DFT results

Calculations on monoclinic CdZnAl3InO8 (Cm) with r2SCAN+rVV10 yield an excess enthalpy over a mechanical mixture of R3m CdZnIn4O8 and R3m CdZnAl4O8 of 53.69 meV/atom.